| compound | case | theory | remark | result |
|---|---|---|---|---|
| BH2Cl adsorbed on the Ni (111) facet | - | optB88-vdW//rev-vdW-DF2 | the same calculation in rev-vdW-DF2 missed its lab check | binding energy to the surface (negative if bound) -1.76 eV; formation energy relative to BH3(g), HCl(g) and H2(g) -2.72 eV |
| HI adsorbed on Ni-terminated δ-Ni2Si(100) (axes b < a < c) | - | RPBE//rev-vdW-DF2 | the same calculation in rev-vdW-DF2 missed its lab check | binding energy to the surface (negative if bound) -0.33 eV |
| H2O adsorption on Si(100)-2×1 with a single H on each atom of every dimer | associative (non-dissociative) adsorption at 0.85 nm⁻² | r²SCAN+rVV10 in VASP | not checked against measurements | ΔE_ads (negative means binding) -0.26 eV |
| aniline adsorbed on amorphous Al2O3 with 7.2 F per nm² | associative (non-dissociative) adsorption at 0.90 nm⁻² | ωB97M-V//r²SCAN+rVV10 | not checked against measurements; one small patch, and a learned potential made the glass; the surface is metastable, as it has a lower form; a bond of the surface opens | ΔE_ads (negative means binding) -2.11 eV |
| H2O2 on am-SiO2 with a surface OH concentration of 4.1×10¹⁴ cm⁻² | associative (non-dissociative) adsorption at 0.69 nm⁻² | r²SCAN+rVV10 | this method missed its lab check; one small patch, and a learned potential made the glass; the surface is metastable, as it has a lower form | ΔE_ads (negative means binding) -0.81 eV |
| Si2Cl6 on a β-Si3N4(0001) substrate with OH and NH areal densities of 6.0 and 6.0 nm⁻², respectively | associative (non-dissociative) adsorption at 0.67 nm⁻² | HSE06-D3//r²SCAN+rVV10 | not checked against measurements; partly dissociated, with a bond stretched by over 18%; the surface is metastable, as it has a lower form; a bond of the surface opens | ΔE_ads (negative means binding) -1.05 eV |
| SiBr3I* on the Si-terminated hexagonal MoSi2(10-11) surface | - | optB88-vdW//rev-vdW-DF2 | the same calculation in rev-vdW-DF2 missed its lab check | binding energy to the surface (negative if bound) -0.74 eV; E_form using HBr, SiH4, HI and H2 gases as references -3.73 eV |
| 1,2,4-triazole adsorbed on amorphous HfO2 with 6.7 OH per nm² | associative (non-dissociative) adsorption at 0.84 nm⁻² | RPBE-D3//r²SCAN+rVV10 | not checked against measurements; one small patch, and a learned potential made the glass | ΔE_ads (negative means binding) -1.30 eV |
| MoF6 on an unpassivated rutile TiO2(110) surface | associative (non-dissociative) adsorption at 0.87 nm⁻² | RPBE-D3//r²SCAN+rVV10 | not checked against measurements; the gap nearly closes, so it's sensitive to the cell and method; depends on the slab's thickness; at best metastable, as a reacted form is lower in r2SCAN+rVV10 | ΔE_ads (negative means binding) -0.63 eV |
| H2Se adsorbate on the clean (110) surface of molybdenum | associative (non-dissociative) adsorption at 0.89 nm⁻² | rev-vdW-DF2 | the same calculation in r2SCAN+rVV10 missed its lab check; at best metastable, as a reacted form is lower in r2SCAN+rVV10 | ΔE_ads (negative means binding) -1.07 eV |
| CHF3 on the 0.25 ML fcc-O (2×2) precovered Ir(111) surface | associative (non-dissociative) adsorption at 0.98 nm⁻² | vdW-DF2 | not checked against measurements | ΔE_ads (negative means binding) -0.26 eV |
| Al(C2H5)3 adsorbed on Al-terminated θ-CuAl2(001) precovered with 1.1 dmap per nm² | 1.83 nm² cell, dmap: 1-dimethylamino-2-propoxide | optB88-vdW//rev-vdW-DF2 | the same calculation in rev-vdW-DF2 missed its lab check on clean surfaces; it may split as it lands | binding energy to the surface (negative if bound) -1.51 eV |
| HF adsorbate on 4H-SiC(000-1) with a complete C–H termination layer | associative (non-dissociative) adsorption at 1.02 nm⁻² | HSE06-D3//r²SCAN+rVV10 | not checked against measurements | ΔE_ads (negative means binding) -0.18 eV |
| H2O adsorbed on Al/Ir-terminated IrAl(110) | - | r²SCAN+rVV10//rev-vdW-DF2 | the same calculation in rev-vdW-DF2 missed its lab check | binding energy to the surface (negative if bound) -0.69 eV |
| BF3 adsorbed on bare cubic TaN(100), distorted | coverage 0.65 per nm², intact | vdW-DF2 | the same calculation in r2SCAN+rVV10 missed its lab check; the clean slab has a lower form in this method; the thin slab distorts; the surface is metastable, as it has a lower form | ΔE_ads (negative means binding) -1.56 eV |
| AlHMe2 adsorbed on Ru(0001), with a full layer of H in fcc hollows | coverage 0.99 per nm², intact | vdW-DF2 | not checked against measurements; counts from the monomer, though the vapour can be largely dimers; a bond of the surface opens | ΔE_ads (negative means binding) -0.75 eV |
| HfCl4 on a fluorinated rutile SnO2(110) slab with 4.7 terminal and 4.7 bridging F per square nanometre | associative (non-dissociative) adsorption at 0.78 nm⁻² | RPBE-D3//r²SCAN+rVV10 | not checked against measurements; partly dissociated, with a bond stretched by over 18%; depends on the slab's thickness; a bond of the surface opens | ΔE_ads (negative means binding) -0.76 eV |
| SiI3N(C(CH3)(NCH3))(CH3) adsorbed on Ru/Si-terminated CsCl-type RuSi(110) | - | r²SCAN+rVV10//rev-vdW-DF2 | the same calculation in rev-vdW-DF2 missed its lab check; a lower, chelated state may have been missed | binding energy to the surface (negative if bound) -1.32 eV; ΔE_form against gas-phase CH4, NH3, SiH4, HI and H2 1.02 eV |
| WF6 adsorbed on a free monolayer of WS2 | coverage 0.72 per nm², intact | HSE06-D3//r²SCAN+rVV10 | not checked against measurements | ΔE_ads (negative means binding) -0.46 eV |
| SF6 on an isolated monolayer of MoS2 | associative (non-dissociative) adsorption at 0.72 nm⁻² | ωB97M-V//r²SCAN+rVV10 | not checked against measurements | ΔE_ads (negative means binding) -0.25 eV |
| atomic Cl adsorbed on Si-terminated C54-TiSi2(111) precovered with 10.3 Cl per nm² | periodic surface cell of 1.36 square nanometres | RPBE//rev-vdW-DF2 | the same calculation in rev-vdW-DF2 missed its lab check on clean surfaces; the surface itself rearranges; the layer rearranges into a lower form than its reference; the layer has a lower arrangement that the search missed; may include a further rebuilding of the surface | binding energy to the surface (negative if bound) -2.12 eV; change in E_ads with respect to the pristine surface (positive = less strongly bound) 0.74 eV |
| iPr-dad adsorbed on Al/Ni-terminated NiAl(110) | iPr-dad: 1,4-diisopropyl-1,4-diazabutadiene | rev-vdW-DF2 | this method missed its lab check | binding energy to the surface (negative if bound) -2.15 eV; formation energy relative to CH4(g), NH3(g) and H2(g) 6.14 eV |
| Co(iPr-amd)2 adsorbed on Si-terminated CoSi2(111) | iPr-amd: N,N'-diisopropylacetamidinate | rev-vdW-DF2 | this method missed its lab check | binding energy to the surface (negative if bound) -2.64 eV; reaction energy to form it from solid cobalt and gaseous CH4, NH3 and H2 12.62 eV |
| WF6 adsorbed on bare Ti(0001) | coverage 0.84 per nm², intact | r²SCAN+rVV10 | this method missed its lab check; partly dissociated, with a bond stretched by over 18%; the slab's magnetism is unchecked; the slab's magnetism is probably much exaggerated; at best metastable, as a reacted form is lower in r2SCAN+rVV10 | ΔE_ads (negative means binding) -3.16 eV |
| hydroxylated bixbyite In2O3(111) (3.4 bridging OH per nm²) with adsorbed PH3 | associative (non-dissociative) adsorption at 0.56 nm⁻² | rev-vdW-DF2//r²SCAN+rVV10 | not checked against measurements | ΔE_ads (negative means binding) -0.53 eV |
| B2H6 on TiN(111) capped by 1 ML O in the N lattice sites of the next layer | associative (non-dissociative) adsorption at 1.08 nm⁻² | rev-vdW-DF2 | not checked against measurements; an idealized termination | ΔE_ads (negative means binding) -0.22 eV |
| trifluoroacetylacetone (enol) adsorbed on hydroxylated monoclinic ZrO2(-111), with 4.5 bridging OH per nm² | associative (non-dissociative) adsorption at 0.75 nm⁻² | r²SCAN+rVV10 | not checked against measurements; at best metastable, as a reacted form is lower in r2SCAN+rVV10; a bond of the surface opens | ΔE_ads (negative means binding) -1.70 eV |
| CO on O/Rh(111) at an O precoverage of 7.9 atoms/nm² | periodic surface cell of 1.01 square nanometres | r²SCAN+rVV10//rev-vdW-DF2 | the same calculation in rev-vdW-DF2 missed its lab check on clean surfaces; the layer rearranges into a higher form than its reference, and a lower one may exist; the search may have missed a lower arrangement of the layer; the slab's lower magnetic state isn't used | binding energy to the surface (negative if bound) -1.60 eV; change in E_ads with respect to the pristine surface (positive = less strongly bound) 0.70 eV |
| H2O2 on an initially clean (110) surface of RuAl | associative (non-dissociative) adsorption at 1.00 nm⁻² | rev-vdW-DF2 | the same calculation in r2SCAN+rVV10 missed its lab check; at best metastable, as a reacted form is lower in r2SCAN+rVV10 | ΔE_ads (negative means binding) -0.72 eV |
| ethylenediamine adsorbed on bare Cu(111) | coverage 1.14 per nm², intact | r²SCAN+rVV10 | this method missed its lab check | ΔE_ads (negative means binding) -1.44 eV |
| Mo2N(001) slab (β phase, Mo/N termination) with MoI3 adsorbed | - | r²SCAN+rVV10//rev-vdW-DF2 | the same calculation in rev-vdW-DF2 missed its lab check; some starts fell apart, so it may be short-lived | binding energy to the surface (negative if bound) -5.77 eV; formation energy relative to Mo(s), HI(g) and H2(g) -5.35 eV |